{"formula": "PtPd5Cu6", "sg": "Cmmm", "xc": "PBEsol", "elastic Debye temperature θD [K]": 298.7}
{"formula": "Ga5NPAs3", "sg": "Cm", "xc": "PBEsol", "elastic Debye temperature θD [K]": 375.9}
{"formula": "Mg5TiIr6", "sg": "Immm", "xc": "PBEsol", "elastic Debye temperature θD [K]": 351.8}
{"formula": "Ni3Sn2Sb", "sg": "Cmcm", "xc": "PBEsol", "elastic Debye temperature θD [K]": 331.7}
{"formula": "Zn2Ge2P3As", "sg": "C2", "xc": "SevenNet-l3i5+D3(BJ) (machine-learned potential)", "elastic Debye temperature θD [K]": 307.2}
{"formula": "Sn2Ge8S2TeSe7", "sg": "Pm", "xc": "PET-OMat-S (machine-learned potential)", "elastic Debye temperature θD [K]": 220.3}
{"formula": "Ba2HgP2", "sg": "Cmc21", "xc": "MACE-MPA-0 (machine-learned potential)", "elastic Debye temperature θD [K]": 192.3}
{"formula": "Mg2Cd3Se2Te3", "sg": "Cm", "xc": "PBEsol", "elastic Debye temperature θD [K]": 178.2}
{"formula": "SnSi8C", "sg": "Cm", "xc": "PET-MAD-S 1.6 (machine-learned potential)", "elastic Debye temperature θD [K]": 535.2}
{"formula": "Ta3Nb8", "sg": "C2/m", "xc": "PBEsol", "elastic Debye temperature θD [K]": 252.5}
{"formula": "NbW2Cu2Al4", "sg": "C2/m", "xc": "SevenNet-l3i5 (machine-learned potential)", "elastic Debye temperature θD [K]": 342.5}
{"formula": "SrMgZn", "sg": "P-6m2", "xc": "r²SCAN", "elastic Debye temperature θD [K]": 209.6}
{"formula": "BaPb2SrO4", "sg": "Cmmm", "xc": "PBEsol", "elastic Debye temperature θD [K]": 295.0}
{"formula": "VFeGa", "sg": "I4mm", "xc": "PBEsol", "elastic Debye temperature θD [K]": 486.3}
{"formula": "Mg2ZnS2Se", "sg": "Cmc21", "xc": "PBEsol", "elastic Debye temperature θD [K]": 299.1}
{"formula": "TaMnRuGa", "sg": "F-43m", "xc": "PBEsol", "elastic Debye temperature θD [K]": 409.8}
{"formula": "Ag2HgGeO2Te2", "sg": "C2", "xc": "PBEsol", "elastic Debye temperature θD [K]": 167.1}
{"formula": "Ca12Sn3SiO4", "sg": "P4/mmm", "xc": "MACE-MPA-0 (machine-learned potential)", "elastic Debye temperature θD [K]": 417.5}
{"formula": "Y2NiF8", "sg": "C2/m", "xc": "PBEsol", "elastic Debye temperature θD [K]": 417.7}
{"formula": "V3C2", "sg": "Cmcm", "xc": "PET-OMat-S (machine-learned potential)", "elastic Debye temperature θD [K]": 757.9}
{"formula": "Fe4Pt3Cu2", "sg": "C2/m", "xc": "PET-OMat-S (machine-learned potential)", "elastic Debye temperature θD [K]": 315.1}
{"formula": "BaAl2Ga2O7", "sg": "P63/m", "xc": "HISS", "elastic Debye temperature θD [K]": 591.9}
{"formula": "Mo3PtSeS3Te4", "sg": "R3m", "xc": "PET-MAD-S 1.6 (machine-learned potential)", "elastic Debye temperature θD [K]": 245.7}
{"formula": "B4PAs2Sb", "sg": "Cm", "xc": "PET-MAD-S 1.6 (machine-learned potential)", "elastic Debye temperature θD [K]": 645.7}
{"formula": "YAlC", "sg": "Cmcm", "xc": "PBEsol", "elastic Debye temperature θD [K]": 541.8}
{"formula": "Sr2LaRh", "sg": "R3m", "xc": "PBEsol", "elastic Debye temperature θD [K]": 138.1}
{"formula": "BeZn3S4", "sg": "I-42m", "xc": "PBEsol", "elastic Debye temperature θD [K]": 411.4}
{"formula": "ZrTi2Si2", "sg": "P4/mbm", "xc": "PET-OMAD-S (machine-learned potential)", "elastic Debye temperature θD [K]": 564.7}
{"formula": "Mn4GaGe", "sg": "Cmcm", "xc": "SevenNet-l3i5 (machine-learned potential)", "elastic Debye temperature θD [K]": 256.5}
{"formula": "CuAgAl2Te4", "sg": "I-4", "xc": "PET-OMat-S (machine-learned potential)", "elastic Debye temperature θD [K]": 204.7}
{"formula": "BaCaRuAlO6", "sg": "F-43m", "xc": "r²SCAN", "remark": "not the ground state", "elastic Debye temperature θD [K]": 635.4}
{"formula": "Sr3Pd2Sn3", "sg": "C2/m", "xc": "PBEsol", "elastic Debye temperature θD [K]": 212.6}